Simulation summary

| formula | space group | functional | result | experiment |
|---|---|---|---|---|
| Al2 Gd1 | No. 194 | DFT-r2SCAN | shear modulus G 63 GPa; tensile modulus 150 GPa | - |
| B6 Cr1 Sc1 Ti1 | No. 51 | DFT-PBE | magnetic moment per atom 0.00 μ_B/atom | - |
| villiaumite (sodium fluoride) | - | DFT (LDA) | magnetic moment per atom 0.00 μ_B/atom | - |
| Br6 Rb1 W1 | No. 15 | r²SCAN+U+rVV10 | formation energy -0.91 eV atom⁻¹ | - |
| potassium biselenite (KHSeO3) | No. 2 | G₀W₀@r²SCAN, before the exciton | one-shot GW bandgap before subtracting the exciton binding energy 7.35 eV | - |
| nitratine (nitrate of soda) | No. 167 | r²SCAN+rVV10 | incompressibility 36 GPa | bulk modulus = 25.8 GPa (nitratine, single crystal, diamond-anvil single-crystal XRD) |
| As4 La2 Ni3 | No. 21 | DFT-r2SCAN | formation energy -0.97 eV atom⁻¹ | - |
| Al3O3(PO4) | R3m | DFT-PBE | cell volume per atom 10.4 A^3/atom | - |